First-principles data

HSE06 run on InGaZnO4 (P2/m, #10), V_In, Ga and Zn ordered in rows, charge -2, spin 1/2, on the In site with 6 O at a mean 2.19 Å, about Cs symmetry, nucleus: In with 6 O at 2.09 to 2.26 Å, 2.23 Å from the atom with the most spin, mean of 2 alike (remark: the isotropic part lacks core polarization) finished: A_iso(¹¹⁵In) = -76.3 MHz, anisotropic ¹¹⁵In hyperfine interaction constant b (A∥ = a + 2b) = -2.11 MHz
r2SCAN on HSE06 geometries run on bixbyite In2O3 (Ia-3), vacancy of In, charge 0, spin 1/2, on the In site with 6 O at a mean 2.19 Å, about C2 symmetry, nucleus: In with 6 O at 2.10 to 2.31 Å, 4.47 Å from the atom with the most spin, mean of 2 alike (remark: the isotropic part lacks core polarization) finished: A_iso(¹¹⁵In) = -4.09 MHz, anisotropic ¹¹⁵In hyperfine interaction constant b (A∥ = a + 2b) = 0.13 MHz
r2SCAN on HSE06 geometries run on InP, V_In, charge 0, spin 1/2, about Cs symmetry, nucleus: In with 3 P at 2.59 to 2.70 Å and 1 In at 3.09 Å, 3.65 Å from the atom with the most spin, mean of 2 alike (remark: a lower, rearranged state exists; the state is in doubt; the isotropic part lacks core polarization; in a test radical the isotropic part was over 25% off the all-electron value) finished: A_iso(¹¹⁵In) = 512 MHz, anisotropic ¹¹⁵In hyperfine interaction constant b (A∥ = a + 2b) = 21.7 MHz
DD-PBE0 on HSE06 geometries run on Si, (C_i + In_Si) complex, charge 0, spin 1/2, about Cs symmetry, nucleus: In with 5 Si at 2.54 to 3.02 Å, part of the defect, 3.92 Å from the atom with the most spin (remark: sensitive to the k-mesh; rough, as it's sensitive to the k-mesh; the isotropic part lacks core polarization) finished: A_iso(¹¹⁵In) = -6.44 MHz, anisotropic ¹¹⁵In hyperfine interaction constant b (A∥ = a + 2b) = 0.44 MHz